A (100) slab of Ni₃Fe (space group P4/nmm) (4.9 Å thick layer) was studied in r²SCAN+rVV10, where its magnetic moment equals 1.33 μB/atom.
NbPtCu₄ (space group F4̄3m) was studied in r²SCAN+rVV10 (remark: doubtful: the average over energy may be far from the value at the Fermi level itself, and can even change the other way), where its density of states within about 0.4 eV of the Fermi level equals 0.464 states/eV per atom.
Within r²SCAN+D3(BJ), Ti₄C₂O (space group C2/m) is found to have a volume of 11.1 Å³/atom.
ordered Cd₀.₁₂₅Zn₀.₈₇₅O (space group P3m1) was studied in HLE16, where its calculated widest gap near the Fermi level equals 1.920 eV and its calculated gap between filled and empty levels equals 1.920 eV.